Simulation summary

We ran PET-OMAD-S (machine-learned potential) on RhPdNb$_{6}$ (space group Pm$\bar{3}$, cubic) and found that its bulk modulus B is 180 GPa.

We ran SevenNet-0 (machine-learned potential) on Rh$_{2}$FeHf$_{3}$ (space group P4/mmm, tetragonal) (remark: doubtful: it relaxed to a cell whose proportions differ from the given one's by over 8%) and found that its bulk modulus B is 161 GPa.

We ran vdW-DF2 on Sr2AuO2I (space group R-3m) and found that its bulk modulus B is 44 GPa.

When SnCo$_{2}$Y (space group Fm$\bar{3}$m, cubic) is calculated with MACE-MPA-0 (machine-learned potential), the bulk modulus B is 117 GPa.

We ran DFT-PBEsol on HgCd$_{3}$S$_{3}$Se (space group Pm, monoclinic) and found that its bulk modulus B is 58 GPa.

We ran DFT-PBEsol on WRuNi2 (space group P4/mmm) and found that its bulk modulus B is 293 GPa.

When Zn$_{4}$BeSe$_{5}$ (space group I$\bar{4}$, tetragonal) is calculated with DFT-PBEsol, the bulk modulus B is 68 GPa.

When CuLaO$_{2}$ (space group Pmma, orthorhombic) is calculated with MACE-MPA-0 (machine-learned potential), the bulk modulus B is 61 GPa. In experiments on CuLaO2 (delafossite, rhombohedral, R-3m), the bulk modulus is 154 GPa (powder, high-pressure XRD).

When Ti3MoCu2 (space group P-3m1) is calculated with EAM (force field), the bulk modulus B is 113 GPa.

When MgPd5 (space group Cmmm) is calculated with HISS, the bulk modulus B is 146 GPa.

When InScAg$_{2}$Br$_{6}$ (space group R3, rhombohedral) is calculated with DFT-PBEsol, the bulk modulus B is 30 GPa.

We ran SOGGA11 on Hf$_{3}$SeS$_{2}$ (space group Cmcm, orthorhombic) and found that its bulk modulus B is 144 GPa.

We ran PET-OMat-S (machine-learned potential) on VTaTi$_{2}$C$_{4}$ (space group P2/m, monoclinic) and found that its bulk modulus B is 270 GPa.

We ran PET-OMat-S+D3(BJ) (machine-learned potential) on RhInNa$_{2}$Cl$_{6}$ (space group R3, rhombohedral) and found that its bulk modulus B is 18 GPa.

We ran PET-OMAD-S (machine-learned potential) on AgMoHf$_{2}$ (space group Fm$\bar{3}$m, cubic) and found that its bulk modulus B is 150 GPa.

When Zn$_{2}$HgSeTe$_{2}$ (space group P3m1, trigonal) is calculated with Stillinger-Weber (force field), the bulk modulus B is 56 GPa.